First-principles data

Task: estimate the rev-vdW-DF2 result for CH2C(O)CHCCH* on Mo(110).
Answer: shortest C–Mo bond length between adsorbate and surface 2.14 Å, shortest O–Mo bond length between adsorbate and surface 2.10 Å, length of the longest C-C bond within the adsorbed species 1.45 Å and C-O bond length of the adsorbed species 1.38 Å